DFT results

Calculations on HfTiNi2Si2 (space group P-4m2) with PBEsol (remark: doubtful) yield a mean electronic relative permittivity of 20.72 and a long-wavelength refractive index (mean over directions) of 4.552.
With PBEsol, we obtain for Sn₆SiO₈ (space group F4̄3m) a mean electronic relative permittivity of 5.743, a long-wavelength refractive index (mean over directions) of 2.397 and a birefringence (extraordinary less ordinary index) of 0.000.
Calculations on ordered KI₀.₅Cl₀.₅ (space group P4/mmm) with PBEsol yield a mean electronic relative permittivity of 2.646, a long-wavelength refractive index (mean over directions) of 1.627 and a birefringence (extraordinary less ordinary index) of -0.013.
Calculations on Mg2ZnV2O8 (space group C2/m) with PBEsol yield a mean electronic relative permittivity of 4.087 and a long-wavelength refractive index (mean over directions) of 2.022.
Calculations on HgZn2S3 (space group Pmm2) with PBEsol (remark: doubtful) yield a mean electronic relative permittivity of 7.425 and a long-wavelength refractive index (mean over directions) of 2.725.
With PBEsol+D3(BJ), we obtain for Sr₃Ga₃Si₂SbO₁₄ (space group P321) a mean electronic relative permittivity of 3.287 and a long-wavelength refractive index (mean over directions) of 1.813.
With PBEsol, we obtain for lutetium lithium fluoride (space group I4₁/a) a mean electronic relative permittivity of 2.395, a long-wavelength refractive index (mean over directions) of 1.548 and a birefringence (extraordinary less ordinary index) of 0.032. When it is measured, the refractive index is 1.49 (single crystal, at 1000 nm, along c).
Calculations on magnesium diazide (space group Fddd) with HLE16 yield a mean electronic relative permittivity of 2.090 and a long-wavelength refractive index (mean over directions) of 1.446.